Calculated properties

- elementary step CH₃C(O)CC(CH₃)O* + * → CH₃C(O)CC(CH₂)O* + H* on Mo(110): harmonic transition-state theory on optB88-vdW//rev-vdW-DF2 (remark: the same calculation in rev-vdW-DF2 missed its lab check on barriers) lg(k_fwd/s⁻¹) at 200 °C 5.9, lg(k_fwd/s⁻¹) at 300 °C 7.0, lg(k_fwd/s⁻¹) at 400 °C 7.8, base-10 logarithm of the per-site reverse rate constant in s⁻¹ at 300 °C and unit coverages 5.2